Computed values

When a L21 Ni2NbAl(110) slab (without spin polarization) is calculated with r²SCAN, the WF is 4.33 eV.
We ran HSE on orthorhombic Mg2HgS3 [Cmc2_1] and found that its formation energy is -1.13 eV/atom.
We ran r²SCAN on triclinic Sc24CrSe23S24 [P1] and found that its crystallographic density Dx is 4.04 g/cm3, its energy relative to the most stable decomposition products is 102 meV atom⁻¹, its atomisation energy per atom is 4.88 eV/atom and its density of states at the Fermi level is 0.00 per eV per atom.
When cobalt substituting for tin in tetragonal BeZnSn2As4 [I-4] is calculated with r2SCAN, against HSE06's band edges, the acceptor ionization energy is 0.23 eV and the deepest defect transition level, from the nearer of the VBM and CBM is 0.57 eV.
We ran r2SCAN+rVV10 on rhombohedral CsBiTe2 [R-3m] and found that its magnetization M is 0.00 Bohr magnetons per atom.
When monoclinic Ni2Te4Br [C2/m] is calculated with r2SCAN+rVV10, the crystallographic density Dx is 6.82 g/cm3, the energy relative to the most stable decomposition products is 130 meV atom⁻¹, the atomisation energy per atom is 3.22 eV/atom and the density of states at the Fermi level is 0.42 per eV per atom.
When CuGa8(BF4)7F4 [P1] is calculated with r²SCAN, the cell volume per atom is 15.1 Å³/atom.
We ran r²SCAN on Gd3SbO7 [Cmcm] and found that its formation energy is -3.16 eV/atom.
When KCuSe [P63/mmc] is calculated with HSE06 with spin-orbit coupling, the difference between the direct and fundamental band gaps (HSE06+SOC) is 0.00 eV and the Eg(HSE06) − Eg(HSE06+SOC) is 0.04 eV.
We ran band alignment (HSE06, as a correction to r2SCAN) on the (001) surface of MgIn2O4 [P4122] (against: GaN) (remark: about 0.4 eV less on a face of like energy) and found that its HSE06 CBO vs. GaN is -0.86 eV and its limiting band-offset barrier for carriers from GaN at the most stable face (HSE06) is -0.86 eV.
We ran r²SCAN on tetragonal Si2Te [I4/mmm] and found that its crystallographic density Dx is 3.84 g/cm3, its energy relative to the most stable decomposition products is 143 meV atom⁻¹, its atomisation energy per atom is 3.80 eV/atom and its density of states at the Fermi level is 0.18 per eV per atom.
We ran DD-RSH-CAM with spin-orbit coupling on monoclinic ordered Zn2Sn0.125Si0.875O5 [Cm] and found that its calculated energy band gap is 6.75 eV.
When a tetragonal Nb2OF5(110) slab [I4/mmm] is calculated with r²SCAN, the WF is 4.17 eV.
When rhombohedral Sr3Ga2O6 [R-3c] is calculated with r2SCAN+U, the calculated Eg (direct) is 3.55 eV.
We ran r²SCAN on trigonal ScTi2N3 [P-3m1] and found that its formation energy is -2.02 eV/atom.
We ran r²SCAN on monoclinic PuFeSi2 [P2_1/m] and found that its crystallographic density Dx is 9.08 g/cm3, its energy relative to the most stable decomposition products is -15 meV atom⁻¹, its atomisation energy per atom is 4.83 eV/atom and its density of states at the Fermi level is 0.39 per eV per atom.